orthorhombic WMoO6 (Pmc21, orthorhombic) | DFT (LDA) | calculated smallest direct gap 2.255 eV
Sn2Ge2SSe3 (Pm), +0.75% shear strain between [001] and [100] | B3LYP | calculated smallest direct gap 2.038 eV
orthorhombic Hf3N2O3 (Cmcm, orthorhombic) | PBE0@PBE | calculated smallest direct gap 5.581 eV
monoclinic ZrSi2O6 (C2, monoclinic), +3.6% uniaxial strain along [010] | PBE0@PBE | calculated smallest direct gap 7.907 eV